Calculated properties

formula & symmetry & functional & result \\
\hline
SrGaPaO5 & C2/c & r2SCAN & electron density of states mass 26 m_e; effective density of conduction states at 300 K 3.3e+21 per cm³; distance to the next conduction band 0.00 eV; hole mass 2.0 m_e; hole density of states mass 3.9 m_e; effective density of valence states at 300 K 1.9e+20 per cm³ \\
triclinic C3H8N10O4 & P-1 & r2SCAN+rVV10 & electron density of states mass 9.6 m_e; effective density of conduction states at 300 K 7.4e+20 per cm³; distance to the next conduction band 0.14 eV; hole mass 11 m_e; hole density of states mass 11 m_e; effective density of valence states at 300 K 9.4e+20 per cm³ \\
rhombohedral BiSc3(BO3)4 & R32 & r2SCAN & electron density of states mass 3.6 m_e; effective density of conduction states at 300 K 1.7e+20 per cm³; distance to the next conduction band 0.26 eV; hole mass 4.0 m_e; hole density of states mass 4.9 m_e; effective density of valence states at 300 K 2.8e+20 per cm³ \\
orthorhombic KThBr5 (potassium thorium bromide) & Cmcm & r2SCAN+rVV10 & electron density of states mass 26 m_e; effective density of conduction states at 300 K 3.3e+21 per cm³; distance to the next conduction band 0.00 eV; hole mass 5.0 m_e; hole density of states mass 8.1 m_e; effective density of valence states at 300 K 5.7e+20 per cm³ \\
orthorhombic Cs2TlTaO4 (cesium thallium tantalum oxide) & Imm2 & r2SCAN & electron density of states mass 2.5 m_e; effective density of conduction states at 300 K 1e+20 per cm³; distance to the next conduction band 0.56 eV; hole mass 2.1 m_e; hole density of states mass 3.3 m_e; effective density of valence states at 300 K 1.5e+20 per cm³ \\
monoclinic K2AcBiTe4 (potassium actinium bismuth telluride) & P2/m & r2SCAN+rVV10 & electron density of states mass 0.47 m_e; effective density of conduction states at 300 K 8.1e+18 per cm³; distance to the next conduction band 0.83 eV; hole mass 1.1 m_e; hole density of states mass 1.5 m_e; effective density of valence states at 300 K 4.5e+19 per cm³ \\
orthorhombic CsNaReH9 (cesium sodium rhenium hydride) & Pnma & r2SCAN & electron density of states mass 2.9 m_e; effective density of conduction states at 300 K 1.2e+20 per cm³; distance to the next conduction band 0.00 eV; hole mass 3.6 m_e; hole density of states mass 3.9 m_e; effective density of valence states at 300 K 1.9e+20 per cm³ \\
orthorhombic YMgGaS4 (yttrium magnesium gallium sulfide) & Imma & r2SCAN & electron density of states mass 0.23 m_e; effective density of conduction states at 300 K 2.8e+18 per cm³; distance to the next conduction band 1.28 eV; hole mass 1.1 m_e; hole density of states mass 1.8 m_e; effective density of valence states at 300 K 6.3e+19 per cm³ \\
CsLi2BrCl2 & Cmcm & r2SCAN+rVV10 & electron density of states mass 0.42 m_e; effective density of conduction states at 300 K 6.9e+18 per cm³; distance to the next conduction band 0.59 eV; hole mass 2.4 m_e; hole density of states mass 3.2 m_e; effective density of valence states at 300 K 1.4e+20 per cm³ \\
CsRbTl2Cl8 & I-4 & r2SCAN+rVV10 & electron density of states mass 0.84 m_e; effective density of conduction states at 300 K 1.9e+19 per cm³; distance to the next conduction band 0.54 eV; hole mass 13 m_e; hole density of states mass 18 m_e; effective density of valence states at 300 K 1.9e+21 per cm³ \\
rhombohedral Li4SrAs2 (lithium strontium arsenide) & R-3m & r2SCAN & electron density of states mass 1.2 m_e; effective density of conduction states at 300 K 3.5e+19 per cm³; distance to the next conduction band 1.08 eV; hole mass 0.55 m_e; hole density of states mass 1.2 m_e; effective density of valence states at 300 K 3.2e+19 per cm³ \\
orthorhombic SrCa2ZnO4 (strontium calcium zinc oxide) & Cmcm & r2SCAN & electron density of states mass 0.42 m_e; effective density of conduction states at 300 K 6.9e+18 per cm³; distance to the next conduction band 0.90 eV; hole mass 2.6 m_e; hole density of states mass 3.5 m_e; effective density of valence states at 300 K 1.7e+20 per cm³ \\
orthorhombic MnGeF4 & Pmn2_1 & r2SCAN+U & electron density of states mass 1.2 m_e; effective density of conduction states at 300 K 3.4e+19 per cm³; distance to the next conduction band of its spin 0.01 eV; hole mass 3.2 m_e; hole density of states mass 4.2 m_e; effective density of valence states at 300 K 2.2e+20 per cm³ \\
orthorhombic KCuThSeS2 & Cmcm & r2SCAN+rVV10 & electron density of states mass 1.2 m_e; effective density of conduction states at 300 K 3.4e+19 per cm³; distance to the next conduction band 0.13 eV; hole mass 1.2 m_e; hole density of states mass 2.9 m_e; effective density of valence states at 300 K 1.2e+20 per cm³ \\
monoclinic KGa3Cl8 (potassium gallium chloride) & C2/m & r2SCAN+rVV10 & electron density of states mass 2.3 m_e; effective density of conduction states at 300 K 9e+19 per cm³; distance to the next conduction band 0.21 eV; hole mass 6.6 m_e; hole density of states mass 14 m_e; effective density of valence states at 300 K 1.3e+21 per cm³ \\
monoclinic Sr2InSbO6 & P2_1/c & r2SCAN & electron density of states mass 0.38 m_e; effective density of conduction states at 300 K 5.8e+18 per cm³; distance to the next conduction band 2.72 eV; hole mass 2.4 m_e; hole density of states mass 4.0 m_e; effective density of valence states at 300 K 2e+20 per cm³ \\